First-principles data

Formula; Functional; Remark; Forward reaction barrier relative to the local minimum directly before the TS [eV]; Ea,rev from the local minimum directly following the TS [eV]
CH3C(CH2)CH3(ads) → CH3C(CH)CH3(ads) + H(ads) on the Cu(111) surface; non-spin-polarized r2SCAN+rVV10//rev-vdW-DF2 in VASP; "the same calculation in rev-vdW-DF2 missed its lab check; these minima needn't be the lowest"; 1.385; 0.809
MoO2Br2(ads) → MoO2Br(ads) + Br(ads) on the Mo(111) surface; non-spin-polarized r2SCAN+rVV10//rev-vdW-DF2 in VASP; "the same calculation in rev-vdW-DF2 missed its lab check; these minima needn't be the lowest"; 0.079; 0.004